Computed values

We ran r²SCAN on an extra Sc atom in organosilicate glass (SiCOH) with one methyl group to each Si (charge 0, mean over cells' lowest sites) (remark: this method missed its lab check; the glass is a bond-switching model) and found that its nearest-neighbor distance of Sc is 1.98 Å.